Calculated properties

Ti2NbMoN4 (Cmmm) was studied in r²SCAN+D3(BJ)-ATM+SOC (remark: doubtful: it includes the strain energy of another functional's geometry), where its formation enthalpy equals -1.34 eV/atom.
Ca2MgC3N6 (C2/m) was studied in GGA-PBEsol, where its formation enthalpy equals -0.86 eV/atom.